DFT results

* CrCo [No. 62]: MEAM (force field) energy relative to the P4/mmm phase -20.40 meV per atom
* AuCu$_2$Al [No. 11]: TM (remark: doubtful: it includes the strain energy of another functional's geometry) energy relative to the P4/mmm phase 31.95 meV per atom